antiparallel bilayer of PtS2 on GaS with its upper layer shifted 5/12 of the cell's long diagonal from AbbA AcB stacking, sites lettered from the bottom, anions in capitals, strained to a common lattice, AbbA BaC is at 1/3 | r2SCAN+rVV10 (remark: not checked against measurements) | relative stacking energy (AbbA BaC set to zero) 8.19 meV per unit cell | perpendicular distance between facing atomic planes of neighbouring layers 3.178 Å | electrostatic potential of the top vacuum region relative to the bottom one -99.4 mV
bilayer van der Waals heterostructure of HfS₂ on GaS in the antiparallel AbbA CbA configuration, sites lettered from the bottom, anions in capitals, strained to a common lattice | rev-vdW-DF2 (remark: not checked against measurements; sensitive to the choice of valence shells) | relative stacking energy (AbbA BaC set to zero) -15.26 meV per unit cell | perpendicular distance between facing atomic planes of neighbouring layers 2.996 Å
antiparallel bilayer of CdBr2 on InSe with its upper layer shifted 5/12 of the cell's long diagonal from AbbA AcB stacking, sites lettered from the bottom, anions in capitals, strained to a common lattice, AbbA BaC is at 1/3 | r2SCAN+rVV10 (remark: not checked against measurements) | relative stacking energy (AbbA BaC set to zero) 8.99 meV per unit cell | perpendicular distance between facing atomic planes of neighbouring layers 3.259 Å | electrostatic potential of the top vacuum region relative to the bottom one 61.0 mV
antiparallel bilayer of ZrS2 on GaSe midway between AbbA BaC and AbbA CbA stacking, sites lettered from the bottom, anions in capitals, strained to a common lattice | HSE06-D3(BJ) on r2SCAN+rVV10 geometries (remark: not checked against measurements; sensitive to the layer spacing, which this method didn't relax) | relative stacking energy (AbbA BaC set to zero) 10.60 meV per unit cell
antiparallel bilayer of CdI2-type PbCl2 on InSe midway between AbbA BaC and AbbA CbA stacking, sites lettered from the bottom, anions in capitals, strained to a common lattice | r2SCAN+rVV10 (remark: not checked against measurements) | relative stacking energy (AbbA BaC set to zero) 20.43 meV per unit cell | perpendicular distance between facing atomic planes of neighbouring layers 3.153 Å | electrostatic potential of the top vacuum region relative to the bottom one 55.8 mV
antiparallel bilayer of SnSe2 on GaSe with its upper layer shifted 5/6 of the cell's long diagonal from AbbA AcB stacking, sites lettered from the bottom, anions in capitals, strained to a common lattice, AbbA BaC is at 1/3 | r2SCAN+rVV10 (remark: not checked against measurements) | relative stacking energy (AbbA BaC set to zero) 44.26 meV per unit cell | perpendicular distance between facing atomic planes of neighbouring layers 3.619 Å | electrostatic potential of the top vacuum region relative to the bottom one -40.3 mV
antiparallel bilayer of ZrSe2 on GaSe with its upper layer shifted 7/12 of the cell's long diagonal from AbbA AcB stacking, sites lettered from the bottom, anions in capitals, strained to a common lattice, AbbA BaC is at 1/3 | r2SCAN+rVV10 (remark: not checked against measurements) | relative stacking energy (AbbA BaC set to zero) -4.32 meV per unit cell | perpendicular distance between facing atomic planes of neighbouring layers 3.225 Å | electrostatic potential of the top vacuum region relative to the bottom one -88.2 mV
antiparallel bilayer of CdI2-type CaCl2 on InSe in AbbA CbA stacking, sites lettered from the bottom, anions in capitals, strained to a common lattice | optB86b-vdW (remark: not checked against measurements; sensitive to the choice of valence shells) | relative stacking energy (AbbA BaC set to zero) 3.77 meV per unit cell | perpendicular distance between facing atomic planes of neighbouring layers 3.041 Å
antiparallel bilayer of SnS2 on GaSe with its upper layer shifted 1/6 of the cell's long diagonal from AbbA AcB stacking, sites lettered from the bottom, anions in capitals, strained to a common lattice, AbbA BaC is at 1/3 | r2SCAN+rVV10 (remark: not checked against measurements) | relative stacking energy (AbbA BaC set to zero) 45.49 meV per unit cell | perpendicular distance between facing atomic planes of neighbouring layers 3.575 Å | electrostatic potential of the top vacuum region relative to the bottom one -29.5 mV
antiparallel-stacked heterobilayer of SnS₂ atop GaS with the stacking sequence AbbA AcB, sites lettered from the bottom, anions in capitals, strained to a common lattice | rev-vdW-DF2 (remark: not checked against measurements; sensitive to the choice of valence shells) | relative stacking energy (AbbA BaC set to zero) 67.43 meV per unit cell | perpendicular distance between facing atomic planes of neighbouring layers 3.700 Å